PBE gives cryolite-type Na3LuF6 (#14) (remark: doubtful) a hole mass (harmonic mean over directions) of 4.934 m_e.
PW91 gives Cd3PBi (Cmme) (at 0.5 GPa) (remark: doubtful) a density of states within about 0.2 eV of the Fermi level of 0.327 states/eV per atom.